## Ga4Sc3Ge2 [#189], (10-10) facet, 5.9 Å film
HSE06 hybrid DFT results
remark: doubtful: it includes the strain energy of another functional's geometry
γ_surf: 0.92 J m-2

## Ba2PI [R-3m], (11-20) surface, 4.7 Å film
HSE06 hybrid DFT results
γ_surf: 0.42 J m-2

## SnPb4Se2Te3 [#107], (100) facet, 4.4 Å film
GGA-PBEsol results
γ_surf: 0.25 J m-2

## In5AgSb [#107], (100) facet, 4.9 Å film
HSE06 hybrid DFT results
remark: doubtful: it includes the strain energy of another functional's geometry
γ_surf: 0.40 J m-2

## AlCuCoTa [#216], (110) facet, 6.3 Å film
EAM (force field) results
γ_surf: 1.53 J m-2

## PtIn2 [I4/mcm], (101) surface, 8.5 Å film
r2SCAN meta-GGA results
γ_surf: 0.80 J m-2

## PdRbCsSe2 [#44], (100) facet, 15.3 Å film
HSE06 hybrid DFT results
remark: doubtful: it includes the strain energy of another functional's geometry
γ_surf: 0.58 J m-2

## AgAuTa [#129], (110) facet, 8.1 Å film
r2SCAN meta-GGA results
γ_surf: 1.73 J m-2

## InTi4C2P [#187], (11-20) facet, 4.7 Å film
GGA-PBEsol results
γ_surf: 2.46 J m-2

## TeSe5 [#5], (100) facet, 21.1 Å film
GGA-PBEsol results
γ_surf: 0.36 J m-2

## TiCo3 [P63/mmc], (0001) surface, 6.2 Å film
r2SCAN meta-GGA results
remark: doubtful
γ_surf: 2.39 J m-2

## Zn2MgS3 [#44], (010) facet, 11.6 Å film
sX-LDA results
remark: doubtful: it includes the strain energy of another functional's geometry
γ_surf: 0.62 J m-2

## Y6FeSn2 [P-62m], (10-10) surface, 20.9 Å film
vdW-DF2 results
remark: doubtful: it includes the strain energy of another functional's geometry
γ_surf: 0.98 J m-2

## hcp Sn [P63/mmc], (0001) surface, 16.0 Å film
PET-MAD-S 1.6 (machine-learned potential) results
γ_surf: 0.33 J m-2
experiment: Sn (I41/amd): mean surface energy 0.68 J/m² (solid at melting point)

## BiPbFr [#44], (100) facet, 10.3 Å film
MS1 results
remark: doubtful: it includes the strain energy of another functional's geometry
γ_surf: 0.14 J m-2

## Zn2PbCs2S4 [#12], (010) facet, 6.1 Å film
GGA-PBEsol results
γ_surf: 0.43 J m-2

## Ga2PdMn [#123], (110) facet, 7.9 Å film
DFT-LDA results
remark: doubtful: it includes the strain energy of another functional's geometry
γ_surf: 1.74 J m-2

## Cu3Ir [#194], (10-10) facet, 13.4 Å film
r²SCAN+D3(BJ) results
γ_surf: 2.66 J m-2

## Al2Pt5Y [#139], (100) facet, 10.2 Å film
BEEF-vdW results
remark: doubtful: it includes the strain energy of another functional's geometry
γ_surf: 1.67 J m-2

## PtPd3Ge2 [#15], (001) facet, 5.7 Å film
r2SCAN meta-GGA results
γ_surf: 1.30 J m-2

## AlNbZrC [#187], (11-20) facet, 7.9 Å film
r2SCAN meta-GGA results
γ_surf: 2.29 J m-2

## Rh5Ge2Si [#55], (100) facet, 10.7 Å film
HSE06 hybrid DFT results
remark: doubtful: it includes the strain energy of another functional's geometry
γ_surf: 1.81 J m-2

## Ag5Pt3 [#123], (110) facet, 5.9 Å film
EAM (force field) results
γ_surf: 1.41 J m-2

## HfZr2Ag [P4/mmm], (110) surface, 8.9 Å film
DFT-LDA results
remark: doubtful: it includes the strain energy of another functional's geometry
γ_surf: 2.05 J m-2